Simulation summary

rev-vdW-DF2 run on LiAlH4 (I41/a) finished: net magnetic moment = 0.00 μB/atom
r²SCAN+rVV10 run on ScBa3Te5 (P6_3/mcm, hexagonal) finished: net magnetic moment = 0.00 μB/atom
r²SCAN+rVV10 run on BiRh3Sc2 (P4/mmm, tetragonal) finished: net magnetic moment = 0.00 μB/atom
r²SCAN run on calcite-type scandium orthoborate finished: net magnetic moment = 0.00 μB/atom
r²SCAN run on PbAuAc (F-43m, cubic) finished: net magnetic moment = 0.00 μB/atom
r²SCAN+rVV10 run on MoO3 (R3c) finished: net magnetic moment = 0.00 μB/atom
vdW-DF-cx run on Ti2MgS4 (P3m1, trigonal) finished: net magnetic moment = 0.00 μB/atom
r²SCAN run on Cs2SbF5 (Cmcm, orthorhombic) finished: net magnetic moment = 0.00 μB/atom
r²SCAN run on CaSiF6 (calcium fluosilicate) (R-3, rhombohedral) finished: net magnetic moment = 0.00 μB/atom
GGA-PBE run on AlLa2Ge (Pmmn, orthorhombic) finished: net magnetic moment = 0.07 μB/atom
r²SCAN run on AlVB4 (P6/mmm, hexagonal) finished: net magnetic moment = 0.00 μB/atom
r²SCAN+U run on CrLiGeO4 (Pmc2_1, orthorhombic) finished: net magnetic moment = 0.00 μB/atom
r²SCAN+rVV10 run on BaYb4Si5 (Cmcm) finished: net magnetic moment = 0.00 μB/atom
r²SCAN run on CuYAs2 (P4/nmm, tetragonal) finished: net magnetic moment = 0.00 μB/atom
r²SCAN+rVV10 run on PbB2TeO6 (R-3) finished: net magnetic moment = 0.00 μB/atom
r²SCAN run on C15 Ir2Th finished: net magnetic moment = 0.00 μB/atom
r²SCAN run on orthorhombic mercury monoxide finished: net magnetic moment = 0.00 μB/atom
r²SCAN run on NdNiSn2 (Cmcm) (remark: 4f moments left out) finished: net magnetic moment = 0.00 μB/atom
r²SCAN run on CeIr2B2 (Fddd) (remark: the magnetic order is undecided) finished: net magnetic moment = 0.22 μB/atom
GGA-PBE run on URuAl (P-62m) finished: net magnetic moment = 0.58 μB/atom
HSE06+D3 run on ordered CuI0.5Br0.5 (P4/nmm, tetragonal) finished: net magnetic moment = 0.00 μB/atom
r²SCAN run on Li3OCl (Pm-3m) finished: net magnetic moment = 0.00 μB/atom
GGA-PBE run on BaYGa4 (P6/mmm) finished: net magnetic moment = 0.00 μB/atom
r²SCAN run on β-tantalum heminitride finished: net magnetic moment = 0.00 μB/atom